a-HfO2/a-Al2O3 interface with a nearby oxygen vacancy, 0.9 Å into the amorphous HfO2 from interface 1, at a site bonded to 1 Al + 2 Hf by hybrid DFT (HSE06) (remark: one site in one model; a metastable level; a nearby site is lower; a lower state of another sort isn't counted; this method missed its lab check; includes rebonding) => unrelaxed trap level (+1 → 0, initial-state geometry) above the valence band top of amorphous HfO2 4.54 eV, Franck-Condon relaxation energy in charge state 0 after the vertical transition from +1 1.39 eV, unrelaxed trap level (0 → +1, initial-state geometry) above the valence band top of amorphous HfO2 1.75 eV, Franck-Condon relaxation energy in charge state +1 after the vertical transition from 0 1.40 eV, 1D configuration coordinate offset ΔQ, charge states +1/0 3.7 amu^½ Å